{"compound": "Fe", "space_group": "Fm-3m", "method": "LDA", "remark": "doubtful", "density of states within about 0.2 eV of the Fermi energy [states/eV per atom]": 1.605, "mean Fermi speed [10⁵ m/s]": 3.795}
{"compound": "Co2CCl2", "space_group": "P-3m1", "method": "LDA (VWN)", "density of states within about 0.2 eV of the Fermi energy [states/eV per atom]": 0.724, "spin polarization ratio near the Fermi energy [%]": -45.74, "largest atomic spin magnetic moment [Bohr magnetons]": 0.634}
{"compound": "TiW2CN2", "space_group": "P-6m2", "method": "r²SCAN", "density of states within about 0.2 eV of the Fermi energy [states/eV per atom]": 0.233}
{"compound": "WMoIrAg", "space_group": "Pmm2", "method": "RPBE", "density of states within about 0.2 eV of the Fermi energy [states/eV per atom]": 0.680, "mean Fermi speed [10⁵ m/s]": 3.969}
{"compound": "AuInClBr", "space_group": "Amm2", "system": "at the lattice parameters of AgInClBr", "method": "optB88-vdW", "remark": "doubtful", "density of states within about 0.2 eV of the Fermi energy [states/eV per atom]": 0.258}
{"compound": "Ta2WCN2", "space_group": "Pm", "system": "(010)-plane biaxial strain: +2.4%, cell clamped out of plane", "method": "PBE", "density of states within about 0.2 eV of the Fermi energy [states/eV per atom]": 0.150, "energy difference ΔE with respect to the unstrained lattice [meV/atom]": 27.75, "mean biaxial stress (tension positive) [GPa]": 16.03}
{"compound": "Au2CuInSn", "space_group": "P3m1", "system": "ε_biax = -1.5% in the (11-20) plane", "method": "PBE", "density of states within about 0.2 eV of the Fermi energy [states/eV per atom]": 0.329, "energy difference ΔE with respect to the unstrained lattice [meV/atom]": 1.238, "mean biaxial stress (tension positive) [GPa]": -0.758}
{"compound": "hexagonal ReB2", "space_group": "P63/mmc", "system": "8 GPa", "method": "LDA", "density of states within about 0.2 eV of the Fermi energy [states/eV per atom]": 0.206}
{"compound": "Co2FeCd", "space_group": "Fm-3m", "system": "at the lattice parameters of Co2FeAl", "method": "r²SCAN", "density of states within about 0.2 eV of the Fermi energy [states/eV per atom]": 0.835, "mean Fermi speed [10⁵ m/s]": 3.215, "spin polarization ratio near the Fermi energy [%]": -64.10, "largest atomic spin magnetic moment [Bohr magnetons]": 2.833}
{"compound": "WTaO4", "space_group": "P-6m2", "method": "r²SCAN", "density of states within about 0.2 eV of the Fermi energy [states/eV per atom]": 0.489}
{"compound": "TaNbRu2", "space_group": "P4/mmm", "method": "TPSS", "density of states within about 0.2 eV of the Fermi energy [states/eV per atom]": 0.861, "mean Fermi speed [10⁵ m/s]": 4.024}
{"compound": "anti-NiAs-type NbN", "method": "PBE+rVV10L", "density of states within about 0.2 eV of the Fermi energy [states/eV per atom]": 0.201}